Relaxed structures from a DFT study of these cases:
- C on Ga's site with added H near the interface of Al2O3 on GaN(0001)
- C on Ga's site near the interface of Al2O3 on GaN(0001)

They can include metastable forms and reference structures, such as a clean host or a free molecule. Learned potentials proposed many of the starting structures, and made any amorphous part.

A periodic cell (Al52CGa74H5N75O79, charge -1, net moment 1 μB), relaxed in HSE06:
286
Lattice="11.4785 0 0 -0.4415 11.47 0 -0.3313 -0.3754 23.6772" pbc="T T T"
N 7.863 5.498 0.038
N 0.793 10.094 0.033
N 8.745 2.458 0.108
N 2.527 4.007 0.086
N 10.957 4.788 0.116
N 6.965 8.558 0.144
N 6.542 0.18 0.227
N 0.34 1.693 0.188
N 4.751 6.268 0.154
N 1.688 7.068 0.245
N 3.908 9.372 0.179
N 10.048 7.834 0.282
N 9.154 10.891 0.271
Ga 5.161 1.487 0.674
Ga 2.161 2.197 0.705
Ga 7.359 3.739 0.669
Ga 4.314 4.477 0.748
Ga 2.547 10.631 0.736
Ga 8.304 0.735 0.844
Ga 10.479 3.014 0.764
Ga 1.226 5.249 0.793
Ga 9.581 6.006 0.791
Ga 6.556 6.754 0.76
Ga 3.487 7.579 0.805
Ga 0.344 8.363 0.822
Ga 5.672 9.835 0.815
Ga 10.965 11.344 0.786
Ga 8.688 9.086 0.871
N 5.191 1.457 2.662
N 2.118 2.217 2.672
N 10.508 2.984 2.714
N 7.401 3.738 2.667
N 4.312 4.505 2.708
N 1.234 5.277 2.733
N 9.617 6.023 2.737
N 6.535 6.799 2.717
N 3.446 7.577 2.741
N 5.656 9.871 2.749
N 2.547 10.639 2.699
N 10.959 11.391 2.727
N 8.295 0.706 2.769
N 0.359 8.345 2.754
N 8.727 9.105 2.79
Ga 3.438 0.953 3.34
Ga 5.645 3.231 3.331
Ga 7.843 5.511 3.349
Ga 6.516 0.2 3.362
Ga 0.36 1.712 3.356
Ga 8.734 2.498 3.367
Ga 2.554 3.993 3.358
Ga 10.949 4.762 3.378
Ga 4.769 6.288 3.352
Ga 1.681 7.059 3.378
Ga 10.06 7.813 3.368
Ga 6.961 8.581 3.391
Ga 3.877 9.373 3.358
Ga 0.802 10.129 3.387
Ga 9.186 10.898 3.387
N 6.53 0.205 5.309
N 3.433 0.965 5.297
N 0.361 1.715 5.312
N 8.752 2.49 5.321
N 5.648 3.247 5.29
N 2.547 4.01 5.314
N 10.956 4.764 5.325
N 7.85 5.532 5.293
N 4.767 6.311 5.302
N 1.676 7.065 5.32
N 10.059 7.819 5.305
N 6.971 8.605 5.327
N 3.88 9.382 5.305
N 0.796 10.129 5.325
N 9.197 10.903 5.329
Ga 5.198 1.47 5.948
Ga 7.415 3.757 5.949
Ga 4.321 4.525 5.928
Ga 9.615 6.035 5.948
Ga 6.541 6.815 5.946
Ga 3.444 7.595 5.937
Ga 0.336 8.338 5.946
Ga -0.076 -0.064 5.981
Ga 8.303 0.7 5.96
Ga 2.114 2.232 5.978
Ga 10.521 2.984 5.98
Ga 1.232 5.29 5.981
Ga 8.752 9.109 5.954
Ga 5.649 9.891 5.951
Ga 2.56 10.655 5.957
N -0.047 -0.074 7.938
N 8.317 0.692 7.91
N 5.19 1.479 7.892
N 2.11 2.253 7.94
N 10.541 2.973 7.938
N 7.421 3.757 7.892
N 4.315 4.548 7.871
N 9.609 6.016 7.873
N 6.552 6.839 7.885
N 3.44 7.619 7.882
N 0.321 8.337 7.874
N 8.768 9.12 7.881
N 5.653 9.915 7.891
N 2.557 10.669 7.9
N 1.224 5.318 7.952
Ga 8.753 2.479 8.535
Ga 5.641 3.269 8.502
Ga 4.778 6.34 8.485
Ga 1.665 7.138 8.522
Ga 7 8.643 8.513
Ga 3.89 9.408 8.53
Ga 0.814 10.074 8.537
Ga 6.533 0.232 8.553
Ga 3.432 0.976 8.578
Ga 0.369 1.688 8.632
Ga 2.565 4.045 8.562
Ga 10.913 4.782 8.578
Ga 7.857 5.55 8.561
Ga 10.045 7.788 8.594
Ga 9.217 10.883 8.563
N 5.618 3.296 10.422
N 4.784 6.374 10.406
N 9.913 7.701 10.442
N 6.988 8.705 10.436
N 6.522 0.295 10.505
N 3.399 1.011 10.535
N 8.764 2.478 10.469
N 2.553 4.134 10.525
N 10.888 4.771 10.544
N 7.787 5.518 10.511
N 1.684 7.356 10.502
N 3.913 9.454 10.47
N 0.959 9.868 10.486
N 9.267 10.876 10.507
N 0.383 1.609 10.63
Ga 1.16 5.436 11.036
Ga 10.506 2.944 11.134
Ga 7.392 3.729 11.052
Ga 4.375 4.615 11.072
Ga 6.541 6.902 11.056
Ga 3.543 7.679 11.093
C 1.016 8.532 11.053
Ga 8.827 9.071 11.061
Ga 5.686 9.963 11.059
Ga 8.34 0.684 11.151
Ga 5.167 1.567 11.166
Ga 2.119 2.32 11.212
Ga 2.612 10.682 11.203
Ga 9.523 6.066 11.25
Ga -0.445 11.173 11.261
H 0.637 8.413 12.053
H 8.393 0.651 12.691
O 6.612 7.403 12.827
O 4.83 1.974 12.929
O 7.317 3.378 12.879
O 4.764 4.794 12.918
O 1.041 5.178 12.859
O 3.882 7.501 12.893
O 9.088 8.985 12.919
O 5.364 9.977 12.875
O 1.843 2.605 13.056
O 10.386 3.044 13.063
O 9.012 6.117 13.132
O -0.163 10.715 13.065
O 2.603 10.924 13.085
Al 5.607 3.333 13.744
Al 8.176 7.682 13.67
Al 0.468 3.683 13.801
O 0.186 7.914 13.819
Al 5.321 8.356 13.808
Al 8.729 2.903 13.87
Al 4.015 6.065 13.94
Al 4.198 10.844 13.917
Al 10.577 9.273 13.996
Al 0.815 6.398 14.125
Al 1.615 -0.194 14.324
Al 2.8 2.528 14.568
O 8.635 1.332 14.743
O 2.455 6.141 14.834
O -0.351 5.173 14.855
Al 9.262 5.715 14.919
O 6.951 8.62 14.868
O 5.489 0.451 15.004
O 0.346 0.936 15.042
O 4.118 3.665 15.022
O 5.097 6.864 15.046
O 4.239 9.392 14.961
O 2.985 0.889 15.243
O 6.611 2.957 15.243
O 8.932 3.99 15.201
O 9.404 7.549 15.168
O 9.485 10.234 15.207
Al 10.127 0.507 15.347
O 1.322 3.234 15.404
O 0.888 9.962 15.43
Al 6.993 1.154 15.569
O 7.461 5.879 15.749
Al 7.99 9.608 15.93
Al 6.494 7.316 16.133
Al 7.437 4.172 16.335
Al 4.459 0.841 16.484
O 7.27 11.079 16.515
Al 0.606 1.952 16.611
Al -0.212 4.971 16.636
Al 2.404 6.442 16.573
Al 4.025 9.126 16.643
Al 4.36 3.959 16.759
O 10.335 1.335 16.874
O 2.541 8.179 16.892
Al 1.004 9.195 16.933
O 9.709 5.785 17.008
O 0.753 6.325 16.968
Al 9.57 7.57 17.03
O 7.939 8.302 17.143
O 6.129 1.389 17.192
O 3.821 2.37 17.305
O 5.921 4.468 17.437
O 5.287 8.029 17.351
O 10.794 8.827 17.425
O 3.932 10.733 17.438
O -0.112 3.47 17.537
O 3.267 5.204 17.481
O 8.502 3.761 17.802
Al 7.153 0.329 18.043
Al 9.593 2.417 18.025
O 1.492 1.377 18.105
O 1.571 9.86 18.542
O 8.49 1.147 18.748
Al 9.056 5.31 18.709
Al 3.298 2.319 18.983
O 9.692 7.205 19.026
Al 5.057 7.666 19.068
Al 10.271 9.26 19.103
Al 1.515 -0.016 19.222
Al 5.885 4.625 19.246
O 5.894 10.759 19.213
Al 4.066 10.64 19.332
O -0.637 10.983 19.31
Al 0.291 3.427 19.408
O 2.111 3.657 19.36
Al 2.925 5.299 19.393
O 3.741 8.799 19.449
O 8.686 10.091 19.371
O 10.553 2.149 19.537
O 10.698 4.924 19.488
O 4.647 6.007 19.478
O 1.677 6.627 19.493
O 3.383 0.606 19.604
Al 9.847 0.458 19.675
O 4.786 3.268 19.708
O 7.538 5.184 19.726
Al 1.936 8.43 19.67
Al -0.198 6.643 19.809
Al 7.104 9.663 19.846
O 6.486 8.076 19.941
O 0.108 8.48 20.09
O 1.565 -0.268 21.149
O 0.532 3.596 21.329
O 3.04 5.115 21.314
O 3.969 10.626 21.317
O 9.301 0.612 21.409
O 6.726 2.09 21.36
O 5.809 4.764 21.536
O 2.03 8.658 21.483
O 3.396 2.275 21.569
Al 5.231 2.935 21.575
O 8.961 3.847 21.593
O 10.784 6.309 21.56
O 7.23 9.748 21.621
Al 3.158 0.452 21.676
Al 7.606 5.123 21.659
O 8.018 6.915 21.73
O 10.024 9.257 21.747
O 4.825 7.644 21.754
Al 0.466 9.596 21.761
Al 8.345 2.124 21.896
Al 2.23 3.629 21.877
Al 10.606 4.513 21.904
Al 6.627 8.063 21.883
Al 4.478 5.894 21.963
Al 3.662 9.009 21.998
Al 9.63 7.519 22.131
Al 8.752 10.463 22.13
H -0.008 1.302 22.846
H 6.244 -0.221 22.885
H 1.35 6.719 22.905
N 3.094 0.515 23.655
N 5.259 2.869 23.656

A periodic cell (Al52CGa74H5N75O79, charge -2), relaxed in HSE06:
286
Lattice="11.4785 0 0 -0.4415 11.47 0 -0.3313 -0.3754 23.6772" pbc="T T T"
N 7.849 5.492 0.039
N 0.784 10.088 0.03
N 8.733 2.452 0.106
N 2.52 4.004 0.086
N 10.946 4.785 0.09
N 6.954 8.551 0.147
N 6.529 0.173 0.226
N 0.329 1.687 0.181
N 4.739 6.262 0.155
N 1.677 7.064 0.246
N 3.9 9.365 0.182
N 10.035 7.83 0.287
N 9.141 10.884 0.273
Ga 5.148 1.482 0.67
Ga 2.151 2.193 0.695
Ga 10.469 3.015 0.749
Ga 7.345 3.733 0.665
Ga 4.303 4.472 0.748
Ga 2.535 10.624 0.731
Ga 8.292 0.73 0.84
Ga 1.209 5.244 0.783
Ga 9.572 5.998 0.782
Ga 6.544 6.747 0.761
Ga 3.475 7.572 0.805
Ga 0.332 8.357 0.821
Ga 5.662 9.828 0.817
Ga 10.954 11.337 0.78
Ga 8.676 9.08 0.874
N 5.176 1.453 2.658
N 2.104 2.212 2.663
N 10.493 2.981 2.701
N 7.384 3.735 2.664
N 4.298 4.5 2.708
N 1.218 5.272 2.726
N 9.603 6.019 2.733
N 6.52 6.794 2.718
N 3.43 7.571 2.742
N 2.533 10.632 2.696
N 10.944 11.384 2.721
N 8.278 0.7 2.764
N 0.346 8.34 2.754
N 8.713 9.098 2.793
N 5.642 9.865 2.751
Ga 3.422 0.947 3.335
Ga 0.344 1.708 3.343
Ga 5.629 3.227 3.332
Ga 7.83 5.507 3.348
Ga 6.499 0.195 3.361
Ga 8.717 2.494 3.357
Ga 2.538 3.989 3.355
Ga 10.934 4.757 3.374
Ga 4.755 6.283 3.355
Ga 1.665 7.052 3.383
Ga 10.049 7.808 3.373
Ga 6.948 8.574 3.396
Ga 3.862 9.367 3.359
Ga 0.787 10.123 3.388
Ga 9.171 10.892 3.383
N 6.508 0.2 5.305
N 3.415 0.959 5.288
N 0.341 1.711 5.294
N 8.727 2.484 5.307
N 5.628 3.245 5.29
N 2.531 4.003 5.31
N 10.935 4.759 5.318
N 7.833 5.53 5.293
N 4.751 6.307 5.302
N 1.658 7.057 5.324
N 10.052 7.818 5.311
N 6.958 8.599 5.33
N 3.863 9.376 5.303
N 0.778 10.126 5.325
N 9.176 10.896 5.322
Ga 5.176 1.467 5.946
Ga 7.397 3.754 5.949
Ga 4.301 4.524 5.936
Ga 9.599 6.034 5.95
Ga 3.425 7.588 5.944
Ga 11.38 -0.063 5.973
Ga 8.283 0.694 5.952
Ga 2.093 2.223 5.97
Ga 10.497 2.974 5.964
Ga 1.211 5.279 5.991
Ga 6.522 6.81 5.956
Ga 0.331 8.335 5.97
Ga 8.74 9.104 5.963
Ga 5.633 9.884 5.952
Ga 2.543 10.65 5.957
N -0.086 -0.06 7.918
N 8.288 0.683 7.896
N 5.163 1.481 7.888
N 2.084 2.232 7.925
N 10.5 2.953 7.91
N 7.4 3.756 7.889
N 4.294 4.554 7.88
N 1.194 5.289 7.944
N 9.589 6.022 7.873
N 6.533 6.835 7.893
N 3.432 7.619 7.879
N 0.328 8.348 7.899
N 8.759 9.114 7.89
N 5.64 9.907 7.889
N 2.541 10.666 7.895
Ga 6.507 0.23 8.541
Ga 8.721 2.465 8.534
Ga 5.618 3.271 8.504
Ga 4.756 6.35 8.515
Ga 6.99 8.637 8.524
Ga 3.872 9.403 8.525
Ga 0.785 10.115 8.542
Ga 3.408 0.969 8.586
Ga 0.337 1.697 8.628
Ga 2.544 4.018 8.557
Ga 10.871 4.753 8.556
Ga 7.839 5.548 8.569
Ga 1.666 7.117 8.586
Ga 10.052 7.788 8.606
Ga 9.192 10.886 8.568
N 5.594 3.304 10.419
N 4.774 6.396 10.441
N 6.996 8.702 10.448
N 6.485 0.3 10.482
N 3.388 0.979 10.538
N 8.683 2.429 10.46
N 2.57 3.983 10.517
N 10.715 4.631 10.5
N 7.78 5.518 10.516
N 9.975 7.705 10.466
N 3.911 9.497 10.459
N 0.852 10.179 10.482
N 9.227 10.889 10.514
N 0.337 1.664 10.624
C 1.495 6.842 10.57
H 0.623 9.245 10.826
Ga 1.012 5.034 11.007
Ga 7.365 3.726 11.053
Ga 4.344 4.617 11.079
Ga 6.563 6.899 11.099
Ga 8.855 9.069 11.085
Ga 5.699 9.984 11.055
Ga 8.278 0.662 11.159
Ga 5.139 1.569 11.154
Ga 10.4 2.878 11.167
Ga 9.538 6.049 11.247
Ga 3.705 7.797 11.233
Ga 2.57 10.674 11.22
Ga -0.07 -0.156 11.278
Ga 2.109 2.243 11.259
N 1.905 7.412 11.656
H 8.332 0.617 12.7
O 0.956 5.095 12.846
O 4.82 1.954 12.924
O 7.302 3.336 12.873
O 4.838 4.795 12.907
O 6.751 7.422 12.859
O 9.154 9.017 12.936
O 5.444 10.019 12.88
O 4.175 7.55 12.967
O 1.815 2.561 13.094
O 10.352 2.992 13.082
O 9.076 6.092 13.117
O -0.159 10.839 13.073
O 2.632 10.901 13.102
Al 1.287 6.762 13.407
Al 5.61 3.302 13.746
Al 8.31 7.674 13.697
O 0.203 7.981 13.758
Al 8.709 2.881 13.876
Al 0.416 3.737 13.897
Al 5.49 8.41 13.863
Al 4.241 10.852 13.912
Al 4.201 6.087 13.96
Al 10.671 9.359 13.975
Al 1.638 -0.142 14.336
Al 2.793 2.538 14.586
O 2.543 6.242 14.642
O 8.636 1.32 14.763
O 11.066 4.991 14.922
Al 9.375 5.651 14.883
O 7.037 8.643 14.907
O 5.506 0.464 15.014
O 4.119 3.682 14.998
O 4.337 9.414 14.973
O 0.369 0.963 15.097
O 5.201 6.864 15.13
O 3.004 0.889 15.246
O 8.83 3.988 15.183
O 9.449 7.479 15.175
O 9.529 10.253 15.223
O 6.575 2.944 15.265
Al 10.15 0.529 15.367
O 0.864 9.975 15.398
O 1.373 3.238 15.47
Al 7.001 1.16 15.597
O 7.507 5.899 15.894
Al 8.048 9.643 15.965
Al 6.574 7.344 16.201
Al 7.425 4.181 16.353
Al 2.39 6.453 16.404
Al 4.47 0.844 16.487
O 7.293 11.093 16.547
Al 0.619 1.981 16.648
Al -0.153 4.977 16.639
Al 4.062 9.127 16.64
Al 4.352 3.971 16.738
O 2.566 8.186 16.806
O 10.341 1.354 16.899
Al 1.017 9.17 16.892
O 0.806 6.321 16.996
Al 9.61 7.537 17
O 9.773 5.771 17.094
O 6.128 1.382 17.219
O 8.012 8.336 17.172
O 3.821 2.378 17.292
O 3.264 5.246 17.396
O 5.338 8.08 17.386
O 10.82 8.798 17.42
O 3.937 10.734 17.441
O 5.906 4.436 17.451
O -0.102 3.485 17.588
O 8.498 3.753 17.822
Al 7.159 0.334 18.07
O 1.513 1.39 18.141
Al 9.597 2.425 18.054
O 1.58 9.845 18.514
Al 9.056 5.299 18.723
O 8.494 1.15 18.779
Al 3.276 2.31 18.962
O 9.705 7.233 19.086
Al 5.055 7.662 19.073
Al 10.26 9.225 19.091
Al 1.515 -0.038 19.214
Al 5.873 4.609 19.242
O 5.898 10.751 19.228
O 2.117 3.679 19.336
Al 2.904 5.324 19.328
Al 4.07 10.635 19.327
O -0.637 10.966 19.283
Al 0.297 3.424 19.424
O 8.688 10.088 19.395
O 4.632 5.998 19.453
O 1.662 6.638 19.512
O 3.736 8.794 19.451
O 3.39 0.597 19.61
O 10.564 2.138 19.562
O 10.672 4.91 19.586
Al 9.857 0.445 19.681
O 4.783 3.246 19.712
O 7.525 5.183 19.732
Al 1.932 8.434 19.67
Al -0.196 6.652 19.837
Al 7.105 9.648 19.849
O 6.484 8.061 19.955
O 0.116 8.505 20.108
O 1.561 -0.281 21.139
O 0.544 3.579 21.334
O 3.032 5.117 21.305
O 3.97 10.619 21.323
O 9.303 0.605 21.418
O 6.716 2.076 21.367
O 5.795 4.759 21.536
O 2.032 8.653 21.489
O 3.386 2.268 21.573
Al 5.219 2.925 21.561
O 8.945 3.839 21.595
O 10.806 6.33 21.593
O 7.219 9.739 21.627
Al 3.154 0.445 21.663
Al 7.593 5.115 21.656
O 8.014 6.905 21.74
O 4.818 7.634 21.755
O 10.015 9.252 21.761
Al 0.459 9.583 21.751
Al 8.338 2.116 21.892
Al 2.236 3.633 21.875
Al 10.602 4.518 21.854
Al 6.621 8.052 21.886
Al 4.462 5.885 21.961
Al 3.66 9.003 22
Al 9.623 7.518 22.135
Al 8.742 10.455 22.13
H -0.018 1.296 22.839
H 6.229 -0.23 22.884
H 1.336 6.718 22.905
N 3.083 0.507 23.65
N 5.247 2.863 23.655

A periodic cell (Al52CGa74H5N75O79, charge -3, net moment 1 μB), relaxed in HSE06:
286
Lattice="11.4785 0 0 -0.4415 11.47 0 -0.3313 -0.3754 23.6772" pbc="T T T"
N 7.851 5.493 0.028
N 0.784 10.088 0.022
N 8.733 2.453 0.1
N 2.52 4.005 0.081
N 10.947 4.787 0.092
N 4.74 6.263 0.15
N 6.954 8.552 0.141
N 6.53 0.174 0.22
N 0.329 1.689 0.176
N 1.678 7.065 0.242
N 3.902 9.366 0.179
N 10.036 7.832 0.284
N 9.142 10.886 0.272
Ga 5.148 1.484 0.667
Ga 2.151 2.193 0.696
Ga 7.346 3.734 0.664
Ga 4.304 4.472 0.747
Ga 2.535 10.626 0.732
Ga 8.291 0.731 0.842
Ga 10.469 3.015 0.751
Ga 1.211 5.246 0.787
Ga 9.572 6 0.785
Ga 6.545 6.748 0.761
Ga 3.475 7.573 0.807
Ga 0.334 8.359 0.823
Ga 5.663 9.83 0.819
Ga 10.957 11.339 0.782
Ga 8.676 9.081 0.876
N 5.176 1.455 2.654
N 2.104 2.214 2.662
N 10.491 2.983 2.702
N 7.383 3.737 2.661
N 4.298 4.502 2.705
N 1.217 5.274 2.728
N 9.601 6.021 2.734
N 6.52 6.796 2.717
N 3.431 7.573 2.743
N 2.533 10.634 2.695
N 10.944 11.385 2.722
N 8.278 0.701 2.765
N 0.346 8.341 2.755
N 8.713 9.099 2.794
N 5.643 9.866 2.751
Ga 3.423 0.949 3.336
Ga 0.344 1.71 3.346
Ga 5.629 3.229 3.333
Ga 6.498 0.198 3.363
Ga 8.716 2.496 3.36
Ga 2.538 3.99 3.358
Ga 10.933 4.759 3.377
Ga 7.829 5.508 3.351
Ga 4.755 6.284 3.357
Ga 1.665 7.054 3.386
Ga 10.049 7.81 3.377
Ga 6.947 8.576 3.399
Ga 3.862 9.369 3.362
Ga 0.787 10.125 3.39
Ga 9.17 10.893 3.386
N 6.508 0.2 5.31
N 3.416 0.96 5.292
N 0.341 1.711 5.299
N 8.727 2.484 5.312
N 5.629 3.246 5.294
N 2.531 4.005 5.315
N 10.935 4.76 5.324
N 7.833 5.531 5.298
N 4.752 6.307 5.306
N 1.658 7.058 5.329
N 10.052 7.819 5.317
N 6.958 8.599 5.335
N 3.864 9.376 5.308
N 0.778 10.126 5.33
N 9.176 10.896 5.327
Ga 5.176 1.468 5.948
Ga 4.301 4.525 5.939
Ga 3.425 7.589 5.948
Ga 11.38 -0.062 5.976
Ga 8.282 0.695 5.956
Ga 2.093 2.224 5.972
Ga 10.497 2.975 5.966
Ga 7.396 3.755 5.951
Ga 1.211 5.28 5.994
Ga 9.599 6.035 5.953
Ga 6.522 6.81 5.959
Ga 0.331 8.336 5.973
Ga 8.74 9.104 5.967
Ga 5.633 9.885 5.955
Ga 2.543 10.652 5.958
N -0.087 -0.059 7.925
N 8.287 0.683 7.903
N 5.163 1.482 7.895
N 2.083 2.234 7.932
N 10.498 2.954 7.917
N 7.399 3.758 7.896
N 4.293 4.556 7.887
N 9.588 6.024 7.881
N 6.532 6.837 7.9
N 3.43 7.62 7.886
N 0.326 8.35 7.906
N 8.759 9.114 7.899
N 5.639 9.909 7.896
N 2.54 10.668 7.902
N 1.193 5.292 7.952
Ga 6.506 0.232 8.544
Ga 8.72 2.466 8.535
Ga 5.617 3.272 8.506
Ga 4.755 6.351 8.517
Ga 6.989 8.639 8.527
Ga 3.871 9.404 8.526
Ga 0.784 10.117 8.544
Ga 3.407 0.97 8.587
Ga 0.337 1.699 8.629
Ga 2.543 4.019 8.559
Ga 10.87 4.754 8.559
Ga 7.838 5.549 8.571
Ga 1.665 7.119 8.589
Ga 10.052 7.789 8.611
Ga 9.191 10.887 8.571
N 5.593 3.303 10.426
N 4.773 6.397 10.447
N 6.484 0.301 10.49
N 3.387 0.979 10.545
N 8.682 2.429 10.467
N 2.57 3.984 10.524
N 10.714 4.632 10.508
N 7.779 5.519 10.522
N 9.978 7.705 10.474
N 6.995 8.702 10.454
N 3.911 9.497 10.465
N 0.851 10.178 10.487
N 9.226 10.888 10.521
N 0.336 1.664 10.631
C 1.494 6.846 10.576
H 0.622 9.244 10.831
Ga 1.012 5.035 11.007
Ga 7.364 3.726 11.054
Ga 4.343 4.617 11.08
Ga 6.561 6.899 11.1
Ga 8.853 9.069 11.084
Ga 5.698 9.984 11.056
Ga 8.277 0.662 11.162
Ga 5.137 1.57 11.159
Ga 10.4 2.878 11.167
Ga 3.702 7.797 11.234
Ga 2.569 10.675 11.221
Ga -0.071 -0.156 11.279
Ga 2.107 2.244 11.259
Ga 9.536 6.048 11.25
N 1.901 7.418 11.663
H 8.329 0.619 12.703
O 0.956 5.098 12.849
O 4.815 1.957 12.931
O 7.3 3.337 12.878
O 4.838 4.796 12.912
O 6.747 7.419 12.864
O 9.15 9.014 12.94
O 5.444 10.018 12.885
O 4.17 7.551 12.971
O 1.814 2.564 13.097
O 10.353 2.99 13.087
O 9.073 6.09 13.126
O -0.16 10.834 13.077
O 2.63 10.901 13.107
Al 1.286 6.764 13.408
Al 5.61 3.305 13.747
Al 8.307 7.67 13.698
O 0.205 7.983 13.775
Al 8.71 2.882 13.875
Al 0.416 3.737 13.896
Al 5.488 8.409 13.864
Al 4.24 10.849 13.914
Al 4.199 6.088 13.961
Al 10.663 9.356 13.972
Al 1.638 -0.141 14.335
Al 2.795 2.542 14.585
O 2.542 6.242 14.644
O 8.633 1.321 14.764
O 11.063 4.989 14.922
Al 9.371 5.651 14.895
O 7.034 8.643 14.908
O 5.503 0.462 15.016
O 4.118 3.686 15.003
O 4.335 9.412 14.976
O 0.367 0.966 15.09
O 5.199 6.864 15.133
O 3.003 0.895 15.249
O 8.826 3.985 15.185
O 9.445 7.484 15.18
O 9.528 10.254 15.223
O 6.57 2.943 15.269
Al 10.149 0.53 15.362
O 0.874 9.985 15.406
O 1.374 3.24 15.471
Al 6.999 1.159 15.598
O 7.503 5.897 15.891
Al 8.049 9.64 15.965
Al 6.572 7.344 16.202
Al 7.422 4.178 16.355
Al 2.387 6.452 16.405
Al 4.468 0.845 16.49
O 7.292 11.09 16.545
Al 0.621 1.977 16.644
Al -0.153 4.972 16.637
Al 4.059 9.126 16.643
Al 4.354 3.972 16.742
O 2.563 8.184 16.806
O 10.341 1.348 16.896
Al 1.018 9.175 16.894
O 0.804 6.316 16.998
Al 9.611 7.537 17.008
O 9.768 5.767 17.078
O 6.129 1.379 17.22
O 8.009 8.333 17.171
O 3.824 2.378 17.297
O 3.265 5.247 17.394
O 5.338 8.08 17.384
O 10.82 8.803 17.415
O 3.938 10.734 17.439
O 5.908 4.435 17.456
O -0.107 3.478 17.581
O 8.5 3.75 17.818
Al 9.603 2.424 18.049
Al 7.162 0.331 18.069
O 1.51 1.383 18.13
O 1.58 9.845 18.512
Al 9.058 5.297 18.715
O 8.497 1.151 18.772
Al 3.287 2.315 18.972
O 9.707 7.232 19.065
Al 5.056 7.663 19.073
Al 10.263 9.23 19.089
Al 1.517 -0.036 19.211
O 5.9 10.75 19.225
O 2.117 3.679 19.322
Al 5.876 4.613 19.252
Al 2.906 5.324 19.329
Al 4.071 10.635 19.329
O -0.636 10.967 19.279
Al 0.297 3.429 19.421
O 4.633 6 19.444
O 3.736 8.795 19.438
O 8.687 10.089 19.376
O 1.666 6.638 19.507
O 3.392 0.597 19.6
O 10.568 2.138 19.557
O 10.678 4.915 19.559
Al 9.858 0.446 19.678
O 4.785 3.248 19.71
O 7.532 5.187 19.725
Al 1.933 8.434 19.668
Al -0.195 6.651 19.828
Al 7.109 9.648 19.846
O 6.487 8.062 19.948
O 0.117 8.501 20.099
O 1.563 -0.281 21.129
O 0.544 3.591 21.324
O 3.036 5.115 21.294
O 3.969 10.617 21.312
O 9.301 0.603 21.41
O 6.721 2.084 21.351
O 5.799 4.764 21.517
O 2.034 8.656 21.481
O 3.38 2.269 21.556
Al 5.223 2.926 21.565
O 8.951 3.841 21.585
O 10.8 6.327 21.58
O 7.225 9.74 21.62
Al 3.153 0.446 21.664
Al 7.598 5.119 21.656
O 8.017 6.91 21.73
O 4.817 7.636 21.743
O 10.014 9.254 21.747
Al 0.46 9.584 21.752
Al 8.34 2.118 21.89
Al 2.235 3.635 21.877
Al 10.603 4.519 21.869
Al 6.622 8.054 21.887
Al 4.463 5.886 21.961
Al 3.66 9.004 22.003
Al 9.625 7.52 22.135
Al 8.745 10.457 22.133
H -0.019 1.296 22.834
H 6.232 -0.23 22.878
H 1.338 6.717 22.901
N 3.084 0.507 23.64
N 5.247 2.865 23.639
